Calculated properties

La2PtCu3 (Fmmm) by r2SCAN => bulk elastic modulus 84 GPa
ordered Zr0.2Ti0.8Be (P4/mmm) by r2SCAN => bulk elastic modulus 126 GPa
DyZn5 (P6/mmm) by r2SCAN+rVV10 => bulk elastic modulus 97 GPa
Ti6Ni7Ga16 (Fm-3m) by r2SCAN => bulk elastic modulus 137 GPa
Cs2HgTe (Fm-3m) by r2SCAN => bulk elastic modulus 13 GPa
Th2Al (I4/mcm) by r2SCAN+rVV10 => bulk elastic modulus 71 GPa
trivanadium tetrasulfide (V3S4) (C2/m) by r2SCAN => bulk elastic modulus 84 GPa
Ti5VRh6 (P4/mmm) by r2SCAN => bulk elastic modulus 197 GPa
Nb2Cr2C3 (C2/m) by r2SCAN => bulk elastic modulus 229 GPa
Mg2V4O9 (C2/c) by r2SCAN => bulk elastic modulus 200 GPa
α-titanium nitride bromide (Pmmn) by r2SCAN+D4 => bulk elastic modulus 45 GPa
scandium monogermanide (ScGe) (Cmcm) by r2SCAN+rVV10 => bulk elastic modulus 100 GPa
Lu3Sb5O12 (I-43m) by r2SCAN => bulk elastic modulus 77 GPa
Pb2Mn2CrO9 (P-1) by r2SCAN+U => bulk elastic modulus 68 GPa
Mg2ZrCu (I4/mmm) by r2SCAN => bulk elastic modulus 72 GPa
ThFe5Al7 (Imm2) by r2SCAN => bulk elastic modulus 120 GPa
SrMn23F48 (P1) by r2SCAN+U => bulk elastic modulus 72 GPa
Tl2Sn2S3 (C2/c) by r2SCAN+rVV10 => bulk elastic modulus 24 GPa
Fe5Pd7 (P4/mmm) by PBEsol => bulk elastic modulus 197 GPa
CaTi3O7 (Pnma) by r2SCAN => bulk elastic modulus 47 GPa
GdRhIn2 (Cmcm) by r2SCAN => bulk elastic modulus 94 GPa
MgNi2 (Fd-3m) by r2SCAN+rVV10 => bulk elastic modulus 142 GPa
Y2P4O13 (C2221) by r2SCAN+rVV10 => bulk elastic modulus 78 GPa
Ca4(CN2)N2 (Pnma) by r2SCAN => bulk elastic modulus 72 GPa